Calculations on orthorhombic CoRuTi₂Si₂ (Pmn2₁, orthorhombic) with BEEF-vdW yield a near-Fermi-level density of states (DOS, window half-width ≈ 0.4 eV) of 0.715 states/eV per atom.
Calculations on a neutral Cu-on-Sn antisite in BaCuSn (P-6m2) (24-atom cell) with HSE06 hybrid DFT yield a near-Fermi-level density of states (DOS, window half-width ≈ 0.4 eV) of 0.408 states/eV per atom.
With r2SCAN meta-GGA, we obtain for orthorhombic Os₂USi₂ (Fmmm, orthorhombic) a near-Fermi-level density of states (DOS, window half-width ≈ 0.4 eV) of 0.586 states/eV per atom and a largest local magnetic moment (spin contribution) of 2.139 μB.
Calculations on the neutral point defect Ta_Nb (site 2 of 2) in monoclinic TiNb₂Ta₄C₇ (Cm, monoclinic) (42-atom cell) with r2SCAN meta-GGA (remark: doubtful) yield a near-Fermi-level density of states (DOS, window half-width ≈ 0.4 eV) of 0.326 states/eV per atom.
Calculations on the point defect Fe_Ir in monoclinic Ir₂Ca₃Ge₄ (C2/m, monoclinic) (1 in 8) with DFT (PBEsol) yield a near-Fermi-level density of states (DOS, window half-width ≈ 0.4 eV) of 0.451 states/eV per atom and an electron spin polarization in an energy window around E_F of -1.84 %.
Calculations on the neutral point defect Se_Sb (site 3 of 3) in rhombohedral InSb₃SeTe₅ (R3m, rhombohedral) (40-atom cell) with mBEEF (remark: doubtful) yield a near-Fermi-level density of states (DOS, window half-width ≈ 0.4 eV) of 0.197 states/eV per atom.
Calculations on the point defect Li_Nb (3-fold site) in AlNb₄C₃ MAX phase (12.5% Li) with r2SCAN meta-GGA yield a near-Fermi-level density of states (DOS, window half-width ≈ 0.4 eV) of 0.303 states/eV per atom.
Calculations on the neutral point defect Va_Co (site 6 of 7) in orthorhombic Ni₃Co₁₃ (Amm2, orthorhombic) (32-atom cell) with r2SCAN meta-GGA yield a near-Fermi-level density of states (DOS, window half-width ≈ 0.4 eV) of 0.818 states/eV per atom, an electron spin polarization in an energy window around E_F of -68.23 %, a total magnetization of the cell of 49.42 μB and a largest local magnetic moment (spin contribution) of 1.988 μB.